DFT results

When monoclinic CrMgSrF$_{7}$ (No. 14) is calculated with Boltzmann equation in the hybrid HSE06 (remark: without scattering by spins), the max-to-min anisotropy ratio of the phonon thermal conductivity at 300 K from HSE06 BTE calculations is 1.43, the lowest principal lattice thermal conductivity (LTC) at 300 K from an HSE06 phonon BTE calculation is 0.99 W m-1 K-1 and the orientation-averaged phonon thermal conductivity at 300 K calculated with the HSE06 hybrid functional is 1.2 W m-1 K-1.